formula, symmetry, functional, result, lab value
Co6Mg3Al2Si, Immm, r2SCAN, density 5.970 g cm⁻³; average nearest-neighbor distance 2.447 Å; a 4.055 Å; length of lattice vector b 5.739 Å; unit-cell edge length c 12.16 Å; mean interatomic distance between silicon and its 8 nearest neighbouring atoms 2.429 Å, -
Co8Ni2Pt, "C2/m, No. 12", r2SCAN, density 10.56 g cm⁻³; average nearest-neighbor distance 2.441 Å; a 7.917 Å; length of lattice vector b 3.589 Å; unit-cell edge length c 8.997 Å; conventional-cell β 105.3 °, -
HfTi2Te3, "P-62c, No. 190", r2SCAN, density 8.217 g cm⁻³; average nearest-neighbor distance 2.821 Å; a 6.433 Å; unit-cell edge length c 7.409 Å; mean interatomic distance between titanium and its 6 nearest neighbouring atoms 2.828 Å; mean interatomic distance between hafnium and its 6 nearest neighbouring atoms 2.846 Å, -
In3Al6B2C, "C2/m, No. 12", PBEsol, density 4.344 g cm⁻³; average nearest-neighbor distance 2.262 Å; a 5.781 Å; length of lattice vector b 9.866 Å; unit-cell edge length c 7.720 Å; conventional-cell β 110.3 °, -
Sr4O3, "P-43m, No. 215", r2SCAN, density 3.559 g cm⁻³; a 5.707 Å; mean interatomic distance between strontium and its 3 nearest neighbouring atoms 2.431 Å, -
BiSbSe2Cl2, Pm, rVV10, density 5.219 g cm⁻³; average nearest-neighbor distance 2.841 Å; mean interatomic distance between antimony and its 6 nearest neighbouring atoms 2.910 Å; mean interatomic distance between bismuth and its 6 nearest neighbouring atoms 2.911 Å, -
RuCo4NiCu2, "Immm, No. 71", r2SCAN, density 9.411 g cm⁻³; average nearest-neighbor distance 2.497 Å; a 4.995 Å; length of lattice vector b 5.011 Å; unit-cell edge length c 7.368 Å; mean interatomic distance between nickel and its 12 nearest neighbouring atoms 2.536 Å, -
Cs2KCr3Te6, "C2/m, No. 12", r2SCAN, density 5.293 g cm⁻³; average nearest-neighbor distance 3.016 Å; a 7.266 Å; length of lattice vector b 12.58 Å; unit-cell edge length c 8.758 Å; conventional-cell β 106.1 °, -
MgCdCu3Ga, "P63mc, No. 186", r2SCAN, density 7.539 g cm⁻³; average nearest-neighbor distance 2.595 Å; a 5.069 Å; unit-cell edge length c 7.862 Å; mean interatomic distance between magnesium and its 16 nearest neighbouring atoms 2.952 Å; mean interatomic distance between cadmium and its 16 nearest neighbouring atoms 2.951 Å, -
NbO2, "Pnma, No. 62", r2SCAN, density 5.479 g cm⁻³; average nearest-neighbor distance 1.989 Å; a 9.989 Å; length of lattice vector b 2.917 Å; unit-cell edge length c 5.197 Å; mean interatomic distance between niobium and its 6 nearest neighbouring atoms 2.061 Å, "NbO2 (I41/a): density = 5.9 g/cm³ (single crystal, 293 K)"
Ba2CuAg3O4, "C2/m, No. 12", r2SCAN, density 6.684 g cm⁻³; average nearest-neighbor distance 2.097 Å; a 11.91 Å; length of lattice vector b 5.928 Å; unit-cell edge length c 5.735 Å; conventional-cell β 117.1 °, -
CuAgAu2Ga4O8, C2/m, HSE06, density 8.569 g cm⁻³; average nearest-neighbor distance 1.985 Å; a 10.36 Å; length of lattice vector b 6.010 Å; unit-cell edge length c 6.964 Å; conventional-cell β 119.6 °, -
Pt10PbGeP2, "I4/mmm, No. 139", r2SCAN, density 17.11 g cm⁻³; average nearest-neighbor distance 2.530 Å; a 5.573 Å; unit-cell edge length c 14.33 Å; mean interatomic distance between lead and its 12 nearest neighbouring atoms 2.890 Å; mean interatomic distance between germanium and its 12 nearest neighbouring atoms 2.869 Å, -
PbSn3Te3Se, Amm2, PBEsol, density 6.996 g cm⁻³; average nearest-neighbor distance 3.071 Å; a 4.410 Å; length of lattice vector b 12.50 Å; unit-cell edge length c 8.826 Å; mean interatomic distance between tellurium and its 6 nearest neighbouring atoms 3.147 Å, -
CdIrAlSn, "Cmc21, No. 36", r2SCAN, density 9.825 g cm⁻³; average nearest-neighbor distance 2.656 Å; a 4.014 Å; length of lattice vector b 9.716 Å; unit-cell edge length c 7.806 Å; mean interatomic distance between tin and its 12 nearest neighbouring atoms 3.014 Å, -
Ta5MoC5, P1, r2SCAN, density 13.51 g cm⁻³; average nearest-neighbor distance 2.144 Å; a 5.400 Å; length of lattice vector b 5.416 Å; unit-cell edge length c 5.441 Å; mean interatomic distance between molybdenum and its 5 nearest neighbouring atoms 2.213 Å, -